First-principles data

compound & space group & case & theory & result & expt. \\
\hline
NaSi2N3 & Cmc21 & (110) surface, 9.5 Å film & LDA & ionisation energy 4.78 eV & - \\
rock-salt titanium mononitride & No. 225 & (001) face, t$_{film}$ = 6.3 Å & r2SCAN & work function φ 2.77 eV & TiN (Fm-3m): work function 3.74 eV (approximate value) \\